First-principles data

Q: What does r2SCAN meta-GGA give for crystalline Ni3Ru on amorphous Al2O3 (remark: a learned potential made the glass)?
A: The vacuum work function of the separated metal slab is 4.960 eV and the unrelaxed work of adhesion is 1.508 J/m².

Q: What does HSE06 + spin-orbit coupling give for ZnS0.3125Se0.5Te0.1875/AlAs0.75P0.1875Sb0.0625 on Ge(110)?
A: The valence band offset E$_{v}$(ZnS$_{0.3125}$Se$_{0.5}$Te$_{0.1875}$) − E$_{v}$(AlAs$_{0.75}$P$_{0.1875}$Sb$_{0.0625}$) is -0.374 eV, the calculated band gap E$_{g}$ of ZnS$_{0.3125}$Se$_{0.5}$Te$_{0.1875}$ is 2.105 eV and the calculated band gap E$_{g}$ of AlAs$_{0.75}$P$_{0.1875}$Sb$_{0.0625}$ is 1.839 eV.

Q: What does r²SCAN with HSE06 band edges give for HfSi/ZnS(110) (remark: this method failed a lab check: a barrier's change between two contacts on one III–V crystal; this method failed a lab check: a barrier's change between two nitrides or other such compounds on Si or Ge)?
A: The n-SBH is 0.24 eV and the p-SBH is 3.12 eV.

Q: What does r²SCAN+rVV10 give for cubic TaN(100) deposited on tetragonal Ba$_{2}$CaWO$_{6}$(110) (remark: this method failed a lab check: work of separation)?
A: The work of separation is 1.79 J/m².

Q: What does r²SCAN+rVV10 give for Al3Sc(111) on ZrO2(210) (polar orthorhombic hafnia structure)?
A: The interlayer distance at the interface is 1.82 Å.

Q: What does r²SCAN+rVV10 with HSE06 band edges give for cubic Cu$_{3}$TaS$_{4}$(110)/rhombohedral BiAlO$_{3}$(11$\bar{2}$0)?
A: The valence band offset E$_{v}$(Cu$_{3}$TaS$_{4}$) − E$_{v}$(BiAlO$_{3}$) is 1.61 eV.

Task: estimate the r2SCAN meta-GGA result for crystalline Hf3NbC4 on amorphous Al2O3 with 2 O/nm² between them (remark: a learned potential made the glass; this method failed its lab check).
Answer: effective workfunction Φ$_{eff}$ 5.358 eV

Task: estimate the HSE06 with r²SCAN's spin-orbit shift result for a bilayer with ZrSeS on top of Mo$_{x}$W$_{1-x}$Te$_{2}$ (x = 0.25) (remark: unreliable, as it has next to no gap).
Answer: calculated band gap E$_{g}$ of Mo$_{0.25}$W$_{0.75}$Te$_{2}$ 1.223 eV and calculated band gap E$_{g}$ of ZrSeS 1.376 eV

Q: What does a dielectric-dependent hybrid + spin-orbit coupling give for the PbSnO$_{3}$/BiScO$_{3}$ interface, coherently strained to (001)-oriented BiScO$_{3}$?
A: The valence band offset E$_{v}$(PbSnO$_{3}$) − E$_{v}$(BiScO$_{3}$) is -0.171 eV, the calculated band gap E$_{g}$ of PbSnO$_{3}$ is 3.043 eV and the calculated band gap E$_{g}$ of BiScO$_{3}$ is 3.488 eV.

Q: What does r²SCAN+rVV10 give for the W(110)/NbSi$_{2}$(0001) interface?
A: The interlayer distance at the interface is 2.16 Å.

Q: What does r²SCAN+rVV10 with HSE06 band edges give for tetragonal PbTiO$_{3}$(100)/tetragonal Bi$_{2}$O$_{2}$Se(101)?
A: The valence band offset E$_{v}$(PbTiO$_{3}$) − E$_{v}$(Bi$_{2}$O$_{2}$Se) is -0.34 eV.

Q: What does HSE06 + spin-orbit coupling give for the ZnTe/InAs$_{1-x}$P$_{x}$ (x = 0.5625) interface, coherently strained to (110)-oriented GaSb?
A: The valence band offset E$_{v}$(ZnTe) − E$_{v}$(InAs$_{0.4375}$P$_{0.5625}$) is 0.042 eV, the calculated band gap E$_{g}$ of ZnTe is 1.953 eV and the calculated band gap E$_{g}$ of InAs$_{0.4375}$P$_{0.5625}$ is 0.555 eV.

Q: What does r²SCAN+rVV10 with HSE06 band edges give for cubic Lu$_{2}$Ti$_{2}$O$_{7}$(100)/monoclinic ScNbO$_{4}$(010)?
A: The valence band offset E$_{v}$(Lu$_{2}$Ti$_{2}$O$_{7}$) − E$_{v}$(ScNbO$_{4}$) is -0.73 eV and the conduction band offset E$_{c}$(Lu$_{2}$Ti$_{2}$O$_{7}$) − E$_{c}$(ScNbO$_{4}$) is -1.59 eV.

Task: estimate the r²SCAN+rVV10 result for cubic HoTl(100) deposited on tetragonal AlInP$_{2}$(001) [zincblende (100)] (remark: this method failed a lab check: work of separation).
Answer: work of separation 2.69 J/m²

Q: What does r²SCAN+rVV10 give for orthorhombic NiSi(111) deposited on α-Ti$_{3}$SiC$_{2}$(10$\bar{1}$2)?
A: The work of separation is 3.22 J/m², the closest atomic contact across the interface is 1.84 Å and the contact potential difference Φ(NiSi) − Φ(Ti$_{3}$SiC$_{2}$) is 0.18 eV.

Q: What does r²SCAN+rVV10 give for a two-layer LaTe$_{3}$ slab?
A: The normal stiffness is 46.3 GPa/nm, the shear stiffness per unit area is 12.3 GPa/nm and the interlayer distance between facing atomic planes is 3.771 Å.

Q: What does r2SCAN meta-GGA give for substitutional As on the Ge site at the NiGe(010)/Ge(001) interface (1.55×10¹⁴ cm⁻²) (remark: an idealized interface; this method failed its lab check)?
A: The energy on the substitutional site in the interior of Ge relative to the main interface site is 0.79 eV, the relative energy (Ge site in the 7th atomic layer of Ge vs. main interface site) is 0.63 eV, the energy at the substitutional site in the third Ge atomic layer relative to the main interface site is 0.26 eV, the relative energy when substituting for Ge in the first Ge atomic layer (main interface site = 0) is 0.11 eV, the energy on the Ge site in the first atomic layer of NiGe relative to the main interface site is 0.00 eV and the site energy when replacing germanium in the second atomic layer of NiGe, with the main interface site taken as zero is 0.04 eV.

Task: estimate the r²SCAN with HSE06 band edges result for a Co$_{3}$Ni/HfSiO$_{4}$ gate stack (remark: a learned potential made the glass; doubtful).
Answer: p-SBH 4.221 eV

Task: estimate the r²SCAN+rVV10 result for hexagonal Tb(0001) deposited on orthorhombic CrSBr(001) (remark: this method failed a lab check: work of separation).
Answer: work of separation 1.74 J/m²

Q: What does r²SCAN+rVV10 give for t-ZrO$_{2}$(001) deposited on fcc Cu(100) (remark: this method missed its lab check)?
A: The static relative permittivity of the film normal to the interface is 17.4.

Task: estimate the HSE06 hybrid DFT result for In replacing Si at the interface between C49-TiSi$_{2}$(131) and Si(111) (1.3×10¹⁴ cm⁻²) (remark: a nearly equal site gives another shift; an idealized interface; the same calculation in r2SCAN failed its lab check).
Answer: segregation energy from bulk Si -1.43 eV, E$_{seg}$ (bulk C49-TiSi$_{2}$ → interface) -1.15 eV, redistribution energy of the dopant from bulk Si into bulk C49-TiSi$_{2}$ -0.28 eV and change in the conduction-band Schottky barrier with dopant segregation (doped − undoped) -0.32 eV

Q: What does r2SCAN meta-GGA give for TiN on Ge(110)?
A: The energy per unit interface area is 1.84 J/m².

Task: estimate the r²SCAN+rVV10 with HSE06 band edges result for a film of Pu2C3-type Y$_{2}$C$_{3}$(110) on tetragonal CuInSe$_{2}$(110) (remark: this method failed a lab check: a barrier's change between two metals on one substrate).
Answer: n-SBH -0.33 eV and p-SBH 1.07 eV

Q: What does r²SCAN+rVV10 give for cubic NiMnSb(100) deposited on orthorhombic perovskite BaTiO$_{3}$(100)?
A: The closest atomic contact across the interface is 1.83 Å and the interfacial dipole is -0.98 eV.